DFT results

## CuAu-I-type PtMn, +3% biaxial strain in the (100) plane
HSE03 results
remark: doubtful: the run may have ended in a false, metastable or unconverged electronic or spin state
electronic density of states near the Fermi level (within about 0.4 eV): 0.299 states/eV per atom

## V$_2$Zr$_2$Se$_7$Te in Pm, #6, on the lattice of Hf2Zr2Se7Te
vdW-DF2 results
electronic density of states near the Fermi level (within about 0.4 eV): 0.613 states/eV per atom
spin polarization around the Fermi energy: 72.47 %
maximum spin magnetic moment on a single atom: 1.343 μ_B

## bismuth oxide BiO$_2$ in I4$_1$/amd, #141
PBEsol results
electronic density of states near the Fermi level (within about 0.4 eV): 0.302 states/eV per atom
total energy with respect to the rutile-type structure: 15.72 meV atom⁻¹

## Ta$_2$TiSi$_2$C$_5$ in P3m1, #156, P3m1 order with 40% unlike pairs
r2SCAN results
electronic density of states near the Fermi level (within about 0.4 eV): 0.229 states/eV per atom
total energy with respect to the P3m1 configuration with 20% unlike-atom pairs: 37.03 meV atom⁻¹

## Co2PdPtNi5 in P-1, P-1 order with 0% unlike pairs
HSE06 results
remark: doubtful: the cells may be in different spin or electronic states, so their differences needn't come from the stated change
electronic density of states near the Fermi level (within about 0.4 eV): 0.305 states/eV per atom
spin polarization around the Fermi energy: -35.70 %
maximum spin magnetic moment on a single atom: 2.292 μ_B

## Cu$_4$Ge$_2$Se$_3$S$_3$ in Pm, #6
SCAN results
electronic density of states near the Fermi level (within about 0.4 eV): 0.597 states/eV per atom

## vanadium molybdenum sulfide V$_2$MoS$_8$ in Cmm2, #35
HSE06+D3(BJ) results
electronic density of states near the Fermi level (within about 0.4 eV): 0.208 states/eV per atom

## Co$_2$Pt intermetallic in C2/m, #12, spins ferromagnetic
LDA results
electronic density of states near the Fermi level (within about 0.4 eV): 1.252 states/eV per atom
spin polarization around the Fermi energy: -42.93 %
maximum spin magnetic moment on a single atom: 1.665 μ_B